DFT results

Formula  Symmetry  Theory  Remark  Result
Sr2Ru3O8(1 0 0) surface  C2/m  PET-MAD, on structures that it relaxed and DFT didn't  on (100), nearest to O  activation energy for dissociative chemisorption of H2(g) (ML potential energies and geometries) 2.03 eV; E_TS for H2 dissociation (relaxed and evaluated with an ML potential) 2.03 eV
wurtzite MnO(10-10) surface  -  PET-MAD, on structures that it relaxed and DFT didn't  on (10−10), next to Mn  activation energy for dissociative chemisorption of H2(g) (ML potential energies and geometries) 0.04 eV; dissociation barrier of adsorbed H2 (MLIP, on MLIP-relaxed structures) 0.69 eV; E_TS for H2 dissociation (relaxed and evaluated with an ML potential) 0.04 eV; E_ads(dissociated H2, adjacent fragments, MLIP//MLIP) -0.65 eV
RuPt(0001) surface  R-3m  PET-MAD, on structures that it relaxed and DFT didn't  on (0001), next to Pt  activation energy for dissociative chemisorption of H2(g) (ML potential energies and geometries) 0.03 eV; E_TS for H2 dissociation (relaxed and evaluated with an ML potential) 0.03 eV; E_ads(dissociated H2, adjacent fragments, MLIP//MLIP) -0.43 eV
MgNiSi(0 0 1) surface  P4/nmm  PET-MAD, on structures that it relaxed and DFT didn't  on (001), nearest to Mg and Si  activation energy for dissociative chemisorption of H2(g) (ML potential energies and geometries) 0.62 eV; dissociation barrier of adsorbed H2 (MLIP, on MLIP-relaxed structures) 0.70 eV; E_TS for H2 dissociation (relaxed and evaluated with an ML potential) 0.62 eV; E_ads(dissociated H2, adjacent fragments, MLIP//MLIP) 0.13 eV
Nb24As17S10(0 0 1) surface  Cm  PET-MAD, on structures that it relaxed and DFT didn't  on the first side of (001), with the saddle 0.69 eV below the gas  activation energy for dissociative chemisorption of H2(g) (ML potential energies and geometries) 0.00 eV
NaTi2Ta4Bi2(0 0 1) surface  I4/mmm  PET-MAD, on structures that it relaxed and DFT didn't  on (001), next to Na  activation energy for dissociative chemisorption of H2(g) (ML potential energies and geometries) 1.72 eV; E_TS for H2 dissociation (relaxed and evaluated with an ML potential) 1.72 eV; E_ads(dissociated H2, adjacent fragments, MLIP//MLIP) 0.60 eV
Y26Ni4Co9PdSi13I25(0001) surface  R3  PET-MAD, on structures that it relaxed and DFT didn't  on the first side of (0001), next to Pd, Si and Y  activation energy for dissociative chemisorption of H2(g) (ML potential energies and geometries) 0.87 eV; E_ads(dissociated H2, adjacent fragments, MLIP//MLIP) 0.80 eV
Li2Mg5Ti3O5N3F2(0 0 1) surface  P4/mmm  PET-MAD, on structures that it relaxed and DFT didn't  on the MgO side of (001), next to Mg  activation energy for dissociative chemisorption of H2(g) (ML potential energies and geometries) 2.44 eV; E_TS for H2 dissociation (relaxed and evaluated with an ML potential) 2.44 eV; E_ads(dissociated H2, adjacent fragments, MLIP//MLIP) 2.32 eV